Calculated properties

- Fe4Ni7Pt (P-1): DFT (r2SCAN) electrons per atom (filled shells, Fe 3d) 6.6, band centre from the Fermi level (filled shells, Fe 3d) -3.38 eV, electrons per atom (filled shells, Ni 3d) 8.8, band centre from the Fermi level (filled shells, Ni 3d) -2.32 eV, electrons per atom (filled shells, Pt 5d) 9.0, band centre from the Fermi level (filled shells, Pt 5d) -4.31 eV
- Ba2AuIn (P21/m): DFT (r2SCAN) electrons per atom (filled shells, Ba 5p) 6.0, band centre from the Fermi level (filled shells, Ba 5p) -14.39 eV, electrons per atom (filled shells, Au 5d) 9.8, band centre from the Fermi level (filled shells, Au 5d) -4.56 eV, electrons per atom (filled shells, In 5s) 1.6, band centre from the Fermi level (filled shells, In 5s) -5.27 eV